DFT results

## cubic Ru (space group Im-3m), no spin
r2SCAN+rVV10 results
calculated band gap: 0.00 eV
measured: Ru (phase not stated): band gap = 0 eV (a metal, no gap)

## Ca2Re8BeB7 (space group P1)
DFT (PBEsol) results
calculated band gap: 0.00 eV